formula	system	functional	remark	result
Sr solute in Cu	-	DFT-r2SCAN	-	concentration coefficient of the stacking fault energy (SFE) -5.458 mJ/m² per at.%; stacking-fault energy γSF of the unalloyed metal 51.074 mJ/m²; solute relaxation volume 20.600 Å3
P4/mmm TiAl(110) on C2/m Sb2AsS2(20-1)	-	r2SCAN+rVV10	-	d_min (film–substrate) 2.28 Å; interfacial dipole -0.21 eV
Pnnm CaCl2(110) on I-42d SiO2(100)	-	r2SCAN+rVV10	-	d_min (film–substrate) 2.06 Å
monolayer PtSSe stacked on monolayer HfNI	-	r2SCAN+rVV10 with HSE06 band edges	this method failed a lab check: barrier for holes	valence band offset Ev(HfNI) − Ev(PtSSe) 0.719 eV
YGa6 on c-BN(001)	-	DFT-r2SCAN	-	interfacial energy 3.52 J/m^2
cubic MgSe(100)/cubic GaP(100) interface	-	r2SCAN+rVV10	-	work of interfacial separation 0.95 J/m^2; d_min (film–substrate) 2.68 Å; interfacial dipole -0.86 eV
6H-SiC(000-1) contacted by LaC2	-	DFT-r2SCAN	-	interfacial energy 1.74 J/m^2
ZrS2 on Mo0.5W0.5Se2	-	HSE06 with r2SCAN's spin-orbit shift	-	theoretical band gap of Mo0.5W0.5Se2 1.759 eV; theoretical band gap of ZrS2 1.981 eV
the interface of C54-TiSi2(311) on Si(111)	-	DFT-r2SCAN	an idealized interface; this method failed its lab check	electron Schottky barrier height 0.29 eV; valence-band Schottky barrier 0.49 eV
InxAl1−xAs (x = 0.75)–InAs1−xPx (x = 0.375) heterointerface grown on In0.8125Ga0.1875As(001)	-	HSE06 + spin-orbit coupling	-	conduction band offset Ec(InAs0.625P0.375) − Ec(In0.75Al0.25As) -0.158 eV; valence band offset Ev(In0.75Al0.25As) − Ev(InAs0.625P0.375) 0.018 eV; theoretical band gap of In0.75Al0.25As 0.814 eV; theoretical band gap of InAs0.625P0.375 0.674 eV
interfacial S_Si in the graded model of SiO2 on Si(001)	1.69×10¹⁴/cm²	DFT-r2SCAN	another sort of site lies lower; energies inside the oxide are probably several eV too high; a lone dopant may differ; an idealized interface; this method failed its lab check	energy difference ΔE for Si-site substitution in bulk-like Si, measured from the main interface site 1.06 eV; energy for Si-site substitution in the sixth atomic plane of Si with respect to the main interfacial site 1.07 eV; energy for Si-site substitution in the third atomic layer of Si with respect to the main interfacial site 0.65 eV; substitutional impurity energy in the first atomic plane of silicon, referenced to the principal interfacial site 0.08 eV; energy for Si-site substitution in the second atomic layer of Si with respect to the main interfacial site 0.00 eV; energy of the dopant on an interfacial O site with respect to the main interface site -1.47 eV
Ba0.5Sr0.5Hf0.5Ge0.5O3–La0.5Bi0.5Al0.25Sc0.75O3 heterointerface grown on KNbO3(001)	-	a dielectric-dependent hybrid + spin-orbit coupling	-	valence band offset Ev(Ba0.5Sr0.5Hf0.5Ge0.5O3) − Ev(La0.5Bi0.5Al0.25Sc0.75O3) -1.024 eV; theoretical band gap of Ba0.5Sr0.5Hf0.5Ge0.5O3 6.757 eV; theoretical band gap of La0.5Bi0.5Al0.25Sc0.75O3 4.114 eV
rhombohedral PtCoO2(01-12)/cubic GaAs(110) stack	-	r2SCAN+rVV10 with HSE06 band edges	this method failed a lab check: a barrier's change between two metals on one substrate	n-type Schottky barrier height 0.65 eV; p-type Schottky barrier height 0.65 eV
CdZnTe2(110) contacted by ErH2	-	DFT-r2SCAN	-	interfacial energy 0.02 J/m^2
β-Ga2O3(-201) contacted by HfZn2	-	DFT-r2SCAN	-	interfacial energy -2.38 J/m^2
Pm-3m BaSnO3(100) on Fm-3m LiF(100)	-	r2SCAN+rVV10 with HSE06 band edges	-	valence band offset Ev(BaSnO3) − Ev(LiF) 2.83 eV; conduction band offset Ec(BaSnO3) − Ec(LiF) -6.43 eV